[DFT (r2SCAN)] a-InGaZnO (In:Ga:Zn = 1:4:1), O atom (bonded to 2 In, 1 Ga and 1 Zn at 1.88 to 2.27 Å), quenched sample no. 7, free of defects (remark: such values missed their lab check; a learned potential made the glass): nuclear quadrupole coupling constant C_Q of ¹⁷O = 2.43 MHz, quadrupolar asymmetry = 0.23